Calculated properties

Compound  Space group  Functional  Result
Ca2Cu3In5  Cmc21  r2SCAN  worst-axis ρ0λ 42.8 ×10⁻¹⁶ Ω m²
HgAg2AcF8  P-1  r2SCAN  magnetization M 0.1 μB per atom